Within DFT (r2SCAN), PtSiS (Pca21) is found to have a density of 8.65 g/cm³, an energy above competing phases of -69 meV/atom and a cohesive energy of 5.25 eV/atom.